DFT results

orthorhombic Hf0.5Zr0.5O2(100)/amorphous SiO2 stack, Hf atom (bonded to 5 O at 1.94 to 2.16 Å; 2.3 Å from the defect's centre; 1.0 Å into the orthorhombic Hf0.5Zr0.5O2 from the interface) at an O vacancy (charge +2; 0.6 Å into the amorphous SiO2 from the interface) in a stack by PBEsol ΔSCF on HSE06 geometries (remark: atoms' shifts narrowly missed their lab check; one small model of the interface; the alloy is an ordered stand-in; includes a wider rearrangement of the stack; atoms move off their sites; the frozen core made Hf's shifts 21% too large in test molecules) => core-level Hf 4f binding-energy shift (relative to the mean line inside the orthorhombic Hf0.5Zr0.5O2 without the defect) 0.61 eV, initial-state part of the Hf 4f shift (relative to the mean line inside the orthorhombic Hf0.5Zr0.5O2 without the defect) 0.40 eV, final-state (screening) part of the Hf 4f shift (relative to the mean line inside the orthorhombic Hf0.5Zr0.5O2 without the defect) 0.21 eV